Computed values

Cs₂PtC₂ (space group P3̄m1, No. 164), boron incorporated on the carbon sublattice (BC) by r2SCAN with HSE06 band edges (remark: further charges may be stable) => unpaired electron count at charge 0 1, unpaired electron count at charge -1 0.00